| Formula | Symmetry | System | Functional | Remark | Result |
|---|---|---|---|---|---|
| ErFeO3 | Pnma | - | r²SCAN+U and HSE06 | - | ε_inf 4.95; vibrational part of the static dielectric constant 18.7; optical index n 2.22; birefringence 0.057; below-bandgap Fresnel reflectance 0.144; electronic part of the polarisability (αel) 7.50 Å³ per formula unit |
| orthorhombic Ba₄OSe₂S | Imma | - | r²SCAN+rVV10 | has imaginary modes | min. phonon freq. (imag. as negative) -81 1/cm; highest phonon frequency ω_max 276 1/cm; highest zone-centre LO frequency 276 1/cm |
| monoclinic SbAsTe₃ | C2/m | at 300 K | r²SCAN+rVV10 | - | median speed of heat-carrying phonons along the lowest-κ direction 1.0 km s⁻¹; median lifetime of heat-carrying phonons along the direction of lowest thermal conductivity 19 ps |
| orthorhombic CuCo₃Sn₂S₈ | Imm2 | at 600 K | r²SCAN | - | cutoff frequency for 50% of the phonon heat transport 46 1/cm; cutoff frequency for 90% of the phonon heat transport 105 1/cm |
| orthorhombic AgCuIn₂Sn₂S₈ | Imm2 | - | r²SCAN + spin-orbit coupling | The undoped crystal's own electrons and holes change the coefficient by 10 μV/K or more up to 10¹⁸ per cm³ at 600 K and up to 10¹⁹ at 900 K, and the second set's often at heavier doping and lower temperature too. Those values, of which some even have their sign reversed, hang on the gap, and on giving electrons and holes the same relaxation time. r2SCAN usually makes a gap too narrow. HSE06 gives these bands a gap of 1.38 eV | Sa (undoped, 600 K) -402 uV/K; Sa (undoped, 900 K) -307 uV/K; intrinsic Seebeck coefficient along the b axis at 600 K -474 uV/K; intrinsic Seebeck coefficient along the b axis at 900 K -331 uV/K; thermoelectric power of the undoped crystal parallel to the c axis at 600 K -476 uV/K; thermoelectric power of the undoped crystal parallel to the c axis at 900 K -352 uV/K |
| cubic CaIn | Pm3̄m | - | r²SCAN | - | phonon energy at 50% accumulation of the 77 K electrical resistivity 4.8 meV |
| tetragonal HgCdTe₂ | I4̄2d | - | r²SCAN + spin-orbit coupling | The undoped crystal's own electrons and holes change the coefficient by 10 μV/K or more up to 10¹⁸ per cm³ at 300 K, up to 10¹⁹ at 600 K and up to 10¹⁹ at 900 K, and the second set's often at heavier doping and lower temperature too. Those values, of which some even have their sign reversed, hang on the gap, and on giving electrons and holes the same relaxation time. r2SCAN usually makes a gap too narrow. HSE06 gives these bands a gap of 0.48 eV | intrinsic a-axis conductivity normalised by the relaxation time τ at 300 K 0.089 ×10¹⁸ per Ω m s; intrinsic a-axis conductivity normalised by the relaxation time τ at 600 K 0.55 ×10¹⁸ per Ω m s; intrinsic a-axis conductivity normalised by the relaxation time τ at 900 K 1.3 ×10¹⁸ per Ω m s; σcc/τ at zero doping and T = 300 K 0.088 ×10¹⁸ per Ω m s; σcc/τ at zero doping and T = 600 K 0.54 ×10¹⁸ per Ω m s; σcc/τ at zero doping and T = 900 K 1.3 ×10¹⁸ per Ω m s |
| Ca5TaN5 | Pbcm | at 300 K | r²SCAN | - | phonon frequency below which 50% of the heat is carried for a grain size of 100 nm 75 1/cm; phonon frequency below which 90% of the heat is carried for a grain size of 100 nm 215 1/cm |